Computed values

1. adsorbate-free cubic-phase TaN(100) with structural distortion, C atom (bonded to O and Co; one of 2 alike) of intact adsorbed dicobalt hexacarbonyl tert-butylacetylene, coverage 0.65 per nm²: r²SCAN+rVV10 (remark: the thin slab distorts; the surface is metastable, as it has a lower form; a lower magnetic state wasn't used; partly dissociated, with a bond stretched by over 18%) bond length C-O 1.15 Å, bond length C-Co 1.74 Å, height above the adsorbate-free surface's top heavy atom 3.6 Å